Within HSE06 hybrid DFT, PbZrO₄ in P4̄2₁m is found to have a calculated energy band gap of 2.51 eV.
haydeeite (Cu₃Mg(OH)₆Cl₂) was studied in r²SCAN+U, where its shear modulus equals 28 GPa and its elastic modulus (E) equals 70 GPa.
Within r2SCAN meta-GGA, ZrZn₂Ge₂ in Cmcm is found to have a hyperbolic bandwidth of 0.00 eV, a chroma C* of 1, a L* of 82, an a* (CIE 1976 L*a*b*) of -1, a b* value of 0.0 and a plasma energy (minimum over polarisation directions) of 2.78 eV.
Zn₂TeO₅ in C2/c was studied in Slack's formula on r²SCAN's elastic constants, where its phonon thermal conductivity at T = 300 K (Slack model) equals 1.8 W m-1 K-1.
Within r²SCAN+rVV10, SrHfN2 in P4/nmm is found to have a calculated smallest valence-to-conduction band separation at the same k-point of 1.93 eV.
Within r²SCAN+U, MgFeCrO4 in P4122 is found to have a shear modulus of 86 GPa and an elastic modulus (E) of 225 GPa.
Within Boltzmann equation in r²SCAN+rVV10, half-Heusler TiPtSn is found to have a wave-like tunneling fraction of the lattice thermal conductivity at 300 K from the Boltzmann transport equation with r2SCAN of 0.40 %, a ratio of maximum to minimum directional lattice thermal conductivity at 300 K from the Boltzmann transport equation with the r2SCAN functional of 1.00, a smallest principal value of the lattice thermal conductivity tensor at 300 K from the Boltzmann transport equation with r²SCAN of 19.88 W m-1 K-1, a mean phonon Γ/ω (r2SCAN+vdW, 300 K) of 0.5 % and a directionally averaged lattice thermal conductivity κL at 300 K from the r2SCAN phonon BTE of 19.88 W m-1 K-1.
Within r2SCAN meta-GGA, the (111) face of cubic distrontium silicide in Fm3̄m is found to have a surface energy σ of 0.45 J m-2.
Cd₃BeTe₄ in P4̄3m was studied in r²SCAN+rVV10, where its calculated energy band gap equals 1.70 eV.
ZrWMo in Imma was studied in r2SCAN meta-GGA, where its E_form equals -0.13 eV atom⁻¹.
Within r²SCAN+rVV10, BaBiZnF₇ in P2₁/c is found to have a largest Brillouin scattering figure of merit n⁷p²/ρv of 170 10⁻⁹ m² s/kg and a maximum stress-optic coefficient of 10.2 per TPa.
Mn₆FeCo in P4/mmm was studied in r2SCAN meta-GGA, where its B0 equals 112 GPa.
Within r2SCAN meta-GGA, the (0001) face of ZrFe₃Ge₂ in P6₃/mmc is found to have a surface energy σ of 1.81 J m-2.
ZnSnSbAs in Cc was studied in r2SCAN meta-GGA, where its total magnetic moment per atom equals 0.00 Bohr magnetons per atom.
Within r2SCAN meta-GGA, the (110) face of inverse spinel magnesium gallate in P4₁22 is found to have an ionization energy of 6.61 eV.
RaSrZr2O6 in P4/mmm was studied in r²SCANh, where its calculated energy band gap equals 4.66 eV.